Calculated properties

r²SCAN+SOC predicts that hexagonal MgGa2 [P63/mmc] has a density of states within about 0.2 eV of the Fermi level of 0.228 states/eV per atom.